| compound | space group | case | method | ionization energy [eV] |
|---|---|---|---|---|
| HfGeO4 | I41/a | (101) facet, 4.4 Å film | r2SCAN | 7.31 |